Simulation summary

BaCaF$_7$Sb (P2$_1$/c, No. 14) by r²SCAN => rms displacement along one axis at 298 K (Ba) 0.122 Å, rms displacement along one axis at 298 K (Ca) 0.111 Å, rms displacement along one axis at 298 K (Sb) 0.105 Å, rms displacement along one axis at 298 K (F) 0.145 Å